At the rev-vdW-DF2 level, SrCu2Te2 (I4/mmm) (-2.4% uniaxial strain along [100]) (remark: without LO-TO splitting) shows a maximum zone-center phonon frequency (no LO-TO splitting) of 144 cm^-1.